Simulation summary

| compound | system | theory | remark | result |
|---|---|---|---|---|
| α-In2Se3-type monolayer of Ga2SSe2 (S-Ga-Se-Ga-Se from the bottom) | coherent reversal path at constant lattice, polar (tetrahedral site at bottom) form | LDA | not checked against measurements; the gap closes away from the polar form, so it's sensitive to the k-mesh | ferroelectric switching barrier from the polar form 109.56 meV per 5-atom cell; switching barrier back from the reversed form 77.57 meV per 5-atom cell |
| an α-In2Se3-type monolayer of Ga2O3 | uniform polarization reversal at fixed lattice | HSE06 on r2SCAN+rVV10 geometries | not checked against measurements; not at this method's own saddle | uniform polarization reversal barrier 140.91 meV per 5-atom cell |